First-principles data

crystal; space group; system; method; minimum Mn–Mn separation [angstrom]
Mn1 Ru7 Si4; Cc, monoclinic; far pair; PBEsol; 4.295